DFT results

According to DFT (PBEsol), Ag2ZnSiS4 in I-42m has a bulk modulus K of 73 GPa. According to HSE06 hybrid DFT, SnGeSi4 in P3m1 has a bulk modulus K of 80 GPa. At the PET-OMat-S (machine-learned potential) level, ScZn2Al3 in P6/mmm shows a bulk modulus K of 75 GPa. According to PET-OMat-S (machine-learned potential), LiMg2Hf3Ir6 in Immm has a bulk modulus K of 176 GPa. At the MACE-MPA-0 (machine-learned potential) level, CoNiCu2 in I-4m2 shows a bulk modulus K of 166 GPa. At the MACE-MPA-0 (machine-learned potential) level, Mg4SSeTe2 in R3m shows a bulk modulus K of 46 GPa. According to EAM (force field), TiFe3CoAu in R3m has a bulk modulus K of 187 GPa. According to MACE-MPA-0 (machine-learned potential), SnCSi in P-3m1 has a bulk modulus K of 105 GPa.